Simulation summary

Compound	Case	Functional	Remark	Bond cleavage energy at 0 K [eV]
gas-phase dissociation Mo(NMe2)4 → Mo(NMe2)3 + NMe2	-	ωB97M-V//ωB97X-D3(BJ)	not checked against measurements	2.96
the gas-phase dissociation GeH2(OH)2 → GeH2(OH) + OH	-	r²SCAN-D4//ωB97X-D3(BJ)	not checked against measurements	4.27
the gas-phase dissociation AlEtCl2 → AlCl2 + C2H5	-	PBE0-D3(BJ)//ωB97X-D3(BJ)	not checked against measurements	3.17
gas-phase dissociation Zr(NMe2)(OH)2 → Zr(OH)2 + NMe2	-	B2GP-PLYP-D3(BJ)//ωB97X-D3(BJ)	not checked against measurements; a ground state's spin is unsure	4.14
the gas-phase dissociation C2H5Cl → CH3CHCl + H	parent molecule: chloroethane	ωB97M-V//ωB97X-D3(BJ)	not checked against measurements	4.10
the gas-phase dissociation CH2NHMe → CH3NHCH + H	parent molecule: methylaminomethyl radical	CCSD(T)//ωB97X-D3(BJ)	not checked against measurements	2.96
the gas-phase dissociation NiCl2(NH3) → NiCl2 + NH3	-	r²SCAN-D4//ωB97X-D3(BJ)	not checked against measurements	1.18
the gas-phase dissociation SH(NEtMe) → SH + NEtMe	-	CCSD(T)//ωB97X-D3(BJ)	not checked against measurements	2.50